Within DFT (r2SCAN), Ga2RuMgSc4 (R-3m) is found to have an enthalpy of formation of -0.54 eV atom⁻¹. AuAsF6 (C2/c) was studied in DFT (r2SCAN), where its enthalpy of formation equals -1.82 eV atom⁻¹. C10H12N2O2S (P-1) was studied in r²SCAN+rVV10, where its enthalpy of formation equals -0.22 eV atom⁻¹. PbBaRb2Sb2 (Pmc2_1) was studied in r²SCAN+rVV10, where its enthalpy of formation equals -0.73 eV atom⁻¹. Hf3Ni8Ga (R3m) was studied in DFT (r2SCAN), where its enthalpy of formation equals -0.46 eV atom⁻¹. Within r²SCAN+rVV10, BaSeS3 (P2_1/m) is found to have an enthalpy of formation of -0.99 eV atom⁻¹. Within DFT (r2SCAN), Sn3Pt4CaBa2 (P-4m2) is found to have an enthalpy of formation of -0.89 eV atom⁻¹. Within DFT (r2SCAN), La3Ge4 (Immm) is found to have an enthalpy of formation of -0.85 eV atom⁻¹. Within r²SCAN+rVV10, CeCaNa2Se4 (P2/m) is found to have an enthalpy of formation of -1.82 eV atom⁻¹. Within r²SCAN+rVV10, C5H4NBr3 (C2/m) is found to have an enthalpy of formation of -0.04 eV atom⁻¹. Bi2NiCrO6 (P21/c) was studied in r²SCAN+U, where its enthalpy of formation equals -1.54 eV atom⁻¹. Within DFT (r2SCAN), In4AgBa5 (P4/mmm) is found to have an enthalpy of formation of -0.46 eV atom⁻¹. Sn2Ag2Y (I4/mmm) was studied in DFT (r2SCAN), where its enthalpy of formation equals -0.31 eV atom⁻¹. Pd6Ti5Hf (Cmmm) was studied in DFT (r2SCAN), where its enthalpy of formation equals -0.55 eV atom⁻¹. C14H15BrN2O (P2_1) was studied in r²SCAN+rVV10, where its enthalpy of formation equals -0.02 eV atom⁻¹. Within r²SCAN+rVV10, NdBrCl2 (P21/m) is found to have an enthalpy of formation of -2.57 eV atom⁻¹.